First-principles data

The band of the O-C stretch of CH3 bonded to O (the 3rd highest in wavenumber of 3 such; one mode per cell) at the reacting site before the step O-Hf(OMe)3* → O-HfH(OMe)2* + H2C=O (earlier: Hf(OMe)4 monomer binds at O-H and loses OMe as MeOH) on OH-terminated α-cristobalite SiO2(101) with 4.9 single Si-OH groups per nm² (simulation cell of 1.6 nm²) was studied in rev-vdW-DF2 (remark: not checked against measurements), where its IR intensity per cell with the field normal to the surface equals 0.0 km/mol.